Calculated properties

additional Cl atom in a-Ta50C25N25, mean of the supercells, without zero-point correction by r2SCAN (remark: not checked against measurements; for H in metallic glasses such barriers are mostly above the measured ones; a learned potential made the glass) => Ea for permeation from Cl2(g) per atom 3.88 eV
single Ge_ad on Si(111) with all top-layer Si atoms singly Cl-terminated by PBEsol (remark: the same calculation in r2SCAN+rVV10 missed its lab check on barriers; the adatom is metastable, as it's lower once it enters or rearranges the surface; it may sink or react before it hops) => hopping diffusion barrier E_hop along the lowest-barrier direction 0.699 eV
Al,Ta-codoped polar orthorhombic ZrO2 (Pca2₁) with 6.25% Al and 6.25% Ta on the cation sites, (001) film, 0% biaxial strain, Zr28Al2Ta2O64 SQS cell, homogeneous polarization switching with polar and spacer layers interchanged by r2SCAN+rVV10 => mean displacement of the anion sublattice relative to the cation sublattice 0.492 angstrom, effective charge per anion over the polarization reversal path -1.97 e
beta-Ga2O3 (C2/m), Sb on Ga's site, charge +1, spin 1/2, on the Ga site with 6 O at a mean 2.00 Å, about Cs symmetry, nucleus: O with 2 Ga at 1.86 to 1.99 Å and 1 Sb at 2.05 Å, 2.05 Å from the atom with the most spin, mean of 2 alike by HSE06 (remark: this charge is never the stable one) => ¹⁷O Fermi contact term -108 MHz, anisotropic ¹⁷O hyperfine coupling constant b (A∥ = a + 2b) -16.5 MHz, electric quadrupole interaction constant eQV_zz/h of O-17 5.58 MHz, ηQ 0.30, spin-up minus spin-down electron count in the atom's Voronoi cell 0.102 electrons, s contribution to the site's PAW-sphere spin magnetisation 0.012 electrons
oxidative attack of H2O2 together with HF on the Si–Si bond of the silicon model cluster SiH(SiH3)(OH)-SiH3 in water, 3 additional explicit water molecules, 1 M preassociated etchant, single-step oxidation by LC-ωPBE-D3(BJ)/SMD//B3LYP-D4 (remark: this method missed its lab check; the change with temperature is unreliable) => log10 of the reaction rate per bond in 1/s from the Eyring equation at 80 °C with the preassociated etchant complex at 1 M -5.6
the reaction Co(CH2CHCH2)(CO)3* → Co(CH2CHCH2)(CO)2* + CO* on Co/Si-terminated CoSi(100) precovered with 5.1 I per nm², 1.56 nm² cell by harmonic transition-state theory on RPBE//rev-vdW-DF2 (remark: may be too fast, as any rise to the separated fragments isn't counted; the reactant is unbound in this method, so this means little) => log10 of the forward rate coefficient in s⁻¹ at 200 °C -27.9, log10 of the forward rate coefficient in s⁻¹ at 300 °C -21.2, log10 of the forward rate coefficient in s⁻¹ at 400 °C -16.5
α-cristobalite SiO2(101) with 4.9 single silanols per nm², band of the umbrella of CH3 bonded to C (mixed with the wag of CH2 bonded to C and N; 2 modes per cell) at the reacting site after the step O-H* + SiMe3(NEt2) → O-SiMe2(NEt2)* + CH4, 1.6 nm² cell by PBEsol (remark: not checked against measurements; the product may have lower forms; rough, from few k-points) => IR intensity per cell summed over both in-plane directions 2.0 km/mol
β-Si3N4(0001) with 6.0 NH2 and 6.0 NH per nm², band of the symmetric N-H stretch of weakly hydrogen-bonded NH2 bonded to Hf and Si (one mode per cell) at the reacting site before the step N-Hf(NH2)(NEtMe)2* + NH3 → N-Hf(NH2)2(NEtMe)* + HNEtMe (earlier: Hf(NEtMe)4 binds at N-H and loses NEtMe as HNEtMe, then NH3 replaces the grafted group's NEtMe with NH2, releasing HNEtMe), 1.5 nm² cell by r2SCAN+rVV10 (remark: not checked against measurements) => surface-normal component of the infrared intensity per cell 0.1 km/mol